First-principles data

| crystal | system | functional | remark | result |
|---|---|---|---|---|
| amorphous Ga-Zn-O with Ga:Zn = 1:2 | O atom (neighbours Ga at 1.86 Å (which has 4 O), Ga at 1.87 Å (4 O), Zn at 1.96 Å (4 O)), melt-quench model no. 5, without defects, 1 eV smearing, energy calibration from the experimental ZnO peak position | r2SCAN with half a core hole | not checked against measurements; a learned potential made the glass | σ_peak (O K-edge absorption, 1st of 2 peaks) 0.93 Mb; σ_abs at O K-edge peak 2 of 2 1.43 Mb |
| amorphous phase of In-Ga-Zn-O with 3:2:1 cation stoichiometry | O atom (neighbours In at 2.02 Å (which has 4 O), In at 2.07 Å (5 O), In at 2.19 Å (5 O); 2.58 Å from the defect) at an O vacancy (charge +2; the missing O was bonded to 4 In; nearest metals In at 2.3 Å, In at 2.5 Å, In at 2.6 Å, In at 2.9 Å and In at 3.2 Å), convolved with a 1 eV broadening function, energies calibrated on the observed peak of ZnO | r2SCAN with half a core hole | not checked against measurements; a learned potential made the glass | σ_peak (O K-edge absorption, 1st of 3 peaks) 1.15 Mb; σ_abs at O K-edge peak 2 of 3 0.79 Mb; peak absorption cross section σ_peak at the oxygen K edge (3rd peak out of 3) 0.68 Mb |
| amorphous In-Zn-O with In:Zn = 1:5 | O atom (neighbours Zn at 1.88 Å (which has 4 O), Zn at 1.94 Å (5 O), Zn at 1.98 Å (4 O), Zn at 2.01 Å (4 O)), melt-quench model no. 4, without defects, 1 eV smearing, energy calibration from the experimental ZnO peak position | r2SCAN with half a core hole | not checked against measurements; a learned potential made the glass | σ_peak (O K-edge absorption, 1st of 4 peaks) 0.79 Mb; σ_abs at O K-edge peak 2 of 4 1.10 Mb; peak absorption cross section σ_peak at the oxygen K edge (3rd peak out of 4) 0.96 Mb; O K-edge NEXAFS peak height (absolute cross section, 4th of 4 peaks) 0.49 Mb |
| low-density amorphous structure of InGaZnO4 at 5.24 grams per cubic centimetre | O atom (of a hydroxyl; neighbours Zn at 1.90 Å (which has 4 O), In at 2.14 Å (5 O); H at 0.972 Å; 0.97 Å from the defect) at interstitial H (charge +1; as a hydroxyl; nearest metals Zn at 2.5 Å, In at 2.7 Å, Zn at 3.0 Å, Zn at 3.1 Å and Ga at 3.4 Å), convolved with a 1 eV broadening function, energies calibrated on the observed peak of ZnO | r2SCAN with a full core hole | not checked against measurements; a learned potential made the glass; includes a lasting rearrangement of the glass | σ_peak (O K-edge absorption, 1st of 2 peaks) 1.38 Mb; σ_abs at O K-edge peak 2 of 2 0.43 Mb |
| amorphous In-Ga-O with In:Ga = 3:1 | O atom (neighbours Ga at 1.85 Å (which has 5 O), In at 2.05 Å (5 O), In at 2.12 Å (5 O); 2.39 Å from the defect) at an O vacancy (charge +2; the missing O was bonded to 3 In and 1 Ga; nearest metals In at 2.2 Å, Ga at 2.2 Å, In at 2.3 Å, In at 2.5 Å and In at 3.3 Å), convolved with a 1 eV broadening function, energies calibrated on the observed peak of ZnO | LAK with a full core hole on r2SCAN geometries | not checked against measurements; a learned potential made the glass; the structure isn't a minimum in HSE06 | σ_peak (O K-edge absorption, 1st of 5 peaks) 0.83 Mb; σ_abs at O K-edge peak 2 of 5 0.65 Mb; peak absorption cross section σ_peak at the oxygen K edge (3rd peak out of 5) 0.58 Mb; O K-edge NEXAFS peak height (absolute cross section, 4th of 5 peaks) 0.56 Mb; O K-edge NEXAFS peak height (absolute cross section, 5th of 5 peaks) 0.56 Mb |
| amorphous In-Ga-Zn oxide (In:Ga:Zn = 2:1:1) | O atom (neighbours In at 2.03 Å (which has 5 O), In at 2.10 Å (6 O), In at 2.12 Å (6 O)), defect-free, quenched sample 6, 1 eV broadening, energy scale calibrated to ZnO's measured peak | LAK with a full core hole on r2SCAN geometries | not checked against measurements; a learned potential made the glass | σ_peak (O K-edge absorption, 1st of 3 peaks) 1.08 Mb; σ_abs at O K-edge peak 2 of 3 0.78 Mb; peak absorption cross section σ_peak at the oxygen K edge (3rd peak out of 3) 0.42 Mb |
| amorphous In-Ga-Zn oxide (In:Ga:Zn = 3:1:1) | O atom (neighbours Ga at 1.82 Å (which has 4 O), In at 2.08 Å (6 O), In at 2.13 Å (5 O)), defect-free, quenched sample 6, 1 eV broadening, energy scale calibrated to ZnO's measured peak | r2SCAN with half a core hole | not checked against measurements; a learned potential made the glass | σ_peak (O K-edge absorption, 1st of 4 peaks) 1.03 Mb; σ_abs at O K-edge peak 2 of 4 0.89 Mb; peak absorption cross section σ_peak at the oxygen K edge (3rd peak out of 4) 0.92 Mb; O K-edge NEXAFS peak height (absolute cross section, 4th of 4 peaks) 0.77 Mb |
| amorphous phase of In-Ga-Zn-O with 1:3:6 cation stoichiometry | O atom (of a hydroxyl; neighbours Zn at 2.05 Å (which has 4 O), Zn at 2.06 Å (4 O), Zn at 2.09 Å (4 O); H at 1.005 Å; 1.0 Å from the defect) at interstitial H (charge +1; as a hydroxyl; nearest metals Zn at 2.3 Å, Zn at 2.4 Å, Zn at 2.8 Å, Zn at 2.9 Å and In at 2.9 Å), convolved with a 1 eV broadening function, energies calibrated on the observed peak of ZnO | r2SCAN with half a core hole | not checked against measurements; a learned potential made the glass | σ_peak (O K-edge absorption, 1st of 3 peaks) 1.32 Mb; σ_abs at O K-edge peak 2 of 3 1.34 Mb; peak absorption cross section σ_peak at the oxygen K edge (3rd peak out of 3) 0.55 Mb |
| amorphous In-Ga oxide (In:Ga = 1:1) | O atom (neighbours Ga at 1.84 Å (which has 4 O), Ga at 1.88 Å (3 O), In at 2.17 Å (6 O); 2.49 Å from the defect) at an O vacancy (charge 0; the missing O was bonded to 1 In and 2 Ga; nearest metals Ga at 1.5 Å, In at 1.6 Å, Ga at 2.6 Å, Ga at 3.3 Å and In at 3.4 Å), 1 eV broadening, energy scale calibrated to ZnO's measured peak | r2SCAN with a full core hole | not checked against measurements; a learned potential made the glass | σ_peak (O K-edge absorption, 1st of 2 peaks) 0.88 Mb; σ_abs at O K-edge peak 2 of 2 0.90 Mb |
| amorphous phase of In-Ga-Zn-O with 4:2:3 cation stoichiometry | O atom (of a hydroxyl; neighbours In at 2.13 Å (which has 5 O), Zn at 2.16 Å (4 O), In at 2.22 Å (5 O); H at 0.976 Å; 0.98 Å from the defect) at interstitial H (charge +1; as a hydroxyl; nearest metals In at 2.6 Å, In at 2.7 Å, Zn at 2.9 Å, In at 3.2 Å and In at 3.3 Å), convolved with a 1 eV broadening function, energies calibrated on the observed peak of ZnO | r2SCAN with half a core hole | not checked against measurements; a learned potential made the glass | σ_peak (O K-edge absorption, 1st of 3 peaks) 0.71 Mb; σ_abs at O K-edge peak 2 of 3 1.62 Mb; peak absorption cross section σ_peak at the oxygen K edge (3rd peak out of 3) 0.70 Mb |
| amorphous phase of In-Ga-Zn-O with 1:2:1 cation stoichiometry | O atom (neighbours Ga at 1.95 Å (which has 4 O), Ga at 1.95 Å (4 O), In at 2.25 Å (5 O), Zn at 2.32 Å (4 O); 1.58 Å from the defect) at an O vacancy (charge +2; the missing O was bonded to 1 In, 1 Ga and 1 Zn; nearest metals Ga at 1.9 Å, Zn at 2.1 Å, In at 3.0 Å, In at 3.1 Å and In at 3.4 Å), convolved with a 1 eV broadening function, energies calibrated on the observed peak of ZnO | r2SCAN with a full core hole | not checked against measurements; a learned potential made the glass; the structure isn't a minimum in HSE06; includes a lasting rearrangement of the glass | σ_peak (O K-edge absorption, 1st of 3 peaks) 1.27 Mb; σ_abs at O K-edge peak 2 of 3 0.82 Mb; peak absorption cross section σ_peak at the oxygen K edge (3rd peak out of 3) 0.43 Mb |
| amorphous In-Zn-O with In:Zn = 1:1 | O atom (neighbours Zn at 1.92 Å (which has 4 O), In at 2.10 Å (5 O), In at 2.11 Å (6 O)), melt-quench model no. 5, without defects, 1 eV smearing, energy calibration from the experimental ZnO peak position | r2SCAN with a full core hole | not checked against measurements; a learned potential made the glass | σ_peak (O K-edge absorption, 1st of 3 peaks) 0.76 Mb; σ_abs at O K-edge peak 2 of 3 0.86 Mb; peak absorption cross section σ_peak at the oxygen K edge (3rd peak out of 3) 0.30 Mb |
| amorphous In-Zn-O with In:Zn = 2:1 | O atom (neighbours Zn at 2.02 Å (which has 4 O), In at 2.20 Å (6 O), In at 2.20 Å (5 O), In at 2.34 Å (6 O)), melt-quench model no. 6, without defects, 1 eV smearing, energy calibration from the experimental ZnO peak position | r2SCAN with a full core hole | not checked against measurements; a learned potential made the glass | σ_peak (O K-edge absorption, 1st of 3 peaks) 1.07 Mb; σ_abs at O K-edge peak 2 of 3 0.86 Mb; peak absorption cross section σ_peak at the oxygen K edge (3rd peak out of 3) 0.70 Mb |
| amorphous Ga-Zn-O with Ga:Zn = 1:5 | O atom (neighbours Zn at 1.95 Å (which has 4 O), Zn at 2.02 Å (4 O), Zn at 2.02 Å (4 O), Zn at 2.07 Å (4 O)), melt-quench model no. 1, without defects, 1 eV smearing, energy calibration from the experimental ZnO peak position | r2SCAN with a full core hole | not checked against measurements; a learned potential made the glass | σ_peak (O K-edge absorption, 1st of 3 peaks) 0.93 Mb; σ_abs at O K-edge peak 2 of 3 1.12 Mb; peak absorption cross section σ_peak at the oxygen K edge (3rd peak out of 3) 0.41 Mb |
| amorphous In-Zn-O with In:Zn = 5:1 | O atom (neighbours Zn at 2.07 Å (which has 4 O), In at 2.20 Å (5 O), In at 2.21 Å (6 O), In at 2.27 Å (5 O)), melt-quench model no. 3, without defects, 1 eV smearing, energy calibration from the experimental ZnO peak position | r2SCAN with half a core hole | not checked against measurements; a learned potential made the glass | σ_peak (O K-edge absorption, 1st of 3 peaks) 1.22 Mb; σ_abs at O K-edge peak 2 of 3 1.03 Mb; peak absorption cross section σ_peak at the oxygen K edge (3rd peak out of 3) 0.81 Mb |
| amorphous phase of In-Ga-Zn-O with 4:1:1 cation stoichiometry | O atom (neighbours In at 2.10 Å (which has 5 O), In at 2.12 Å (6 O), In at 2.16 Å (6 O), In at 2.24 Å (6 O)), melt-quench model no. 2, without defects, 1 eV smearing, energy calibration from the experimental ZnO peak position | r2SCAN with a full core hole | not checked against measurements; a learned potential made the glass | σ_peak (O K-edge absorption, 1st of 4 peaks) 0.92 Mb; σ_abs at O K-edge peak 2 of 4 0.74 Mb; peak absorption cross section σ_peak at the oxygen K edge (3rd peak out of 4) 0.94 Mb; O K-edge NEXAFS peak height (absolute cross section, 4th of 4 peaks) 0.33 Mb |
| am-In2O3 | O atom (neighbours In at 2.16 Å (which has 5 O), In at 2.17 Å (5 O), In at 2.21 Å (5 O), In at 2.22 Å (6 O)), melt-quench model no. 6, without defects, 1 eV smearing, energy calibration from the experimental ZnO peak position | r2SCAN with half a core hole | not checked against measurements; a learned potential made the glass | σ_peak (O K-edge absorption, 1st of 4 peaks) 1.21 Mb; σ_abs at O K-edge peak 2 of 4 0.96 Mb; peak absorption cross section σ_peak at the oxygen K edge (3rd peak out of 4) 0.87 Mb; O K-edge NEXAFS peak height (absolute cross section, 4th of 4 peaks) 0.41 Mb |
| amorphous phase of In-Ga-Zn-O with 1:1:4 cation stoichiometry | O atom (neighbours Zn at 1.96 Å (which has 4 O), Zn at 2.00 Å (4 O), In at 2.13 Å (5 O), In at 2.19 Å (5 O)), melt-quench model no. 5, without defects, 1 eV smearing, energy calibration from the experimental ZnO peak position | LAK with a full core hole on r2SCAN geometries | not checked against measurements; a learned potential made the glass | σ_peak (O K-edge absorption, 1st of 3 peaks) 0.82 Mb; σ_abs at O K-edge peak 2 of 3 0.89 Mb; peak absorption cross section σ_peak at the oxygen K edge (3rd peak out of 3) 0.32 Mb |
| amorphous In-Ga-Zn oxide (In:Ga:Zn = 5:1:6) | O atom (neighbours In at 2.03 Å (which has 5 O), In at 2.05 Å (5 O), In at 2.24 Å (6 O)), defect-free, quenched sample 6, 1 eV broadening, energy scale calibrated to ZnO's measured peak | LAK with a full core hole on r2SCAN geometries | not checked against measurements; a learned potential made the glass | σ_peak (O K-edge absorption, 1st of 3 peaks) 0.86 Mb; σ_abs at O K-edge peak 2 of 3 0.78 Mb; peak absorption cross section σ_peak at the oxygen K edge (3rd peak out of 3) 0.34 Mb |
| amorphous In-Ga-O with In:Ga = 1:2 | O atom (neighbours Ga at 1.86 Å (which has 4 O), Ga at 1.96 Å (5 O), Ga at 2.17 Å (5 O), In at 2.28 Å (7 O)), melt-quench model no. 1, without defects, 1 eV smearing, energy calibration from the experimental ZnO peak position | LAK with a full core hole on r2SCAN geometries | not checked against measurements; a learned potential made the glass | σ_peak (O K-edge absorption, 1st of 4 peaks) 1.04 Mb; σ_abs at O K-edge peak 2 of 4 0.99 Mb; peak absorption cross section σ_peak at the oxygen K edge (3rd peak out of 4) 0.75 Mb; O K-edge NEXAFS peak height (absolute cross section, 4th of 4 peaks) 0.46 Mb |
| amorphous phase of In-Ga-Zn-O with 2:1:3 cation stoichiometry | O atom (neighbours Zn at 1.90 Å (which has 4 O), Ga at 1.92 Å (4 O), Zn at 1.96 Å (4 O), In at 2.27 Å (6 O); 2.8 Å from the defect) at an O vacancy (charge +2; the missing O was bonded to 2 In and 1 Zn; nearest metals Zn at 2.4 Å, Zn at 2.6 Å, In at 2.7 Å, In at 3.0 Å and In at 3.1 Å), convolved with a 1 eV broadening function, energies calibrated on the observed peak of ZnO | r2SCAN with half a core hole | not checked against measurements; a learned potential made the glass | σ_peak (O K-edge absorption, 1st of 4 peaks) 1.00 Mb; σ_abs at O K-edge peak 2 of 4 1.19 Mb; peak absorption cross section σ_peak at the oxygen K edge (3rd peak out of 4) 1.00 Mb; O K-edge NEXAFS peak height (absolute cross section, 4th of 4 peaks) 0.47 Mb |
| amorphous phase of In-Ga-Zn-O with 1:4:1 cation stoichiometry | O atom (of a hydroxyl; neighbours Ga at 1.90 Å (which has 4 O), Ga at 2.05 Å (5 O); H at 0.984 Å; 0.98 Å from the defect) at interstitial H (charge +1; as a hydroxyl; nearest metals Ga at 2.4 Å, Ga at 2.4 Å, Ga at 2.8 Å, Zn at 3.0 Å and Ga at 3.1 Å), convolved with a 1 eV broadening function, energies calibrated on the observed peak of ZnO | LAK with a full core hole on r2SCAN geometries | not checked against measurements; a learned potential made the glass | maximum cross section σ_max of the sole O K-edge absorption peak 1.92 Mb |
| amorphous In-Ga-O with In:Ga = 2:1 | O atom (neighbours Ga at 1.93 Å (which has 4 O), In at 2.10 Å (6 O), In at 2.17 Å (6 O), In at 2.34 Å (7 O)), melt-quench model no. 4, without defects, 1 eV smearing, energy calibration from the experimental ZnO peak position | LAK with a full core hole on r2SCAN geometries | not checked against measurements; a learned potential made the glass | σ_peak (O K-edge absorption, 1st of 2 peaks) 1.23 Mb; σ_abs at O K-edge peak 2 of 2 1.07 Mb |
| amorphous In-Ga-Zn oxide (In:Ga:Zn = 2:2:1) | O atom (neighbours Ga at 1.79 Å (which has 4 O), In at 2.16 Å (5 O), In at 2.21 Å (5 O)), defect-free, quenched sample 5, 1 eV broadening, energy scale calibrated to ZnO's measured peak | r2SCAN with a full core hole | not checked against measurements; a learned potential made the glass | σ_peak (O K-edge absorption, 1st of 3 peaks) 0.82 Mb; σ_abs at O K-edge peak 2 of 3 1.13 Mb; peak absorption cross section σ_peak at the oxygen K edge (3rd peak out of 3) 0.66 Mb |